Computed values

formula & system & functional & remark & result \\
\hline
gaseous TiCl2(NH3) & name: amminedichlorotitanium & ωB97M-V//ωB97X-D3(BJ) & a ground state's spin is unsure; spin-contaminated & Ti 4s weight in the excess-electron MO of the relaxed anion 24 %; H 1s weight in the excess-electron MO of the relaxed anion 11 %; Ti 3d weight in the excess-electron MO of the relaxed anion 8 %; N 2s weight in the excess-electron MO of the relaxed anion 6 %; portion of the geometry-optimised anion's extra-electron orbital falling outside the shells occupied in the free atoms 48 %; root-mean-square radius of the excess electron's orbital at the optimized anion geometry 3.6 Å \\
gaseous TiF2 & name: titanium difluoride & ωB97M-V//ωB97X-D3(BJ) & - & Ti 4s weight in the excess-electron MO of the relaxed anion 68 %; Ti 3d weight in the excess-electron MO of the relaxed anion 28 %; root-mean-square radius of the excess electron's orbital at the optimized anion geometry 2.2 Å \\
gaseous Ti(NMe2) & name: (dimethylamido)titanium & ωB97M-V//ωB97X-D3(BJ) & - & Ti 4s weight in the excess-electron MO of the relaxed anion 77 %; Ti 3d weight in the excess-electron MO of the relaxed anion 5 %; portion of the geometry-optimised anion's extra-electron orbital falling outside the shells occupied in the free atoms 17 %; root-mean-square radius of the excess electron's orbital at the optimized anion geometry 2.7 Å \\
gaseous TiMe2 & name: dimethyltitanium & ωB97M-V//ωB97X-D3(BJ) & spin-contaminated & Ti 4s weight in the excess-electron MO of the relaxed anion 49 %; Ti 3d weight in the excess-electron MO of the relaxed anion 20 %; portion of the geometry-optimised anion's extra-electron orbital falling outside the shells occupied in the free atoms 26 %; root-mean-square radius of the excess electron's orbital at the optimized anion geometry 2.9 Å \\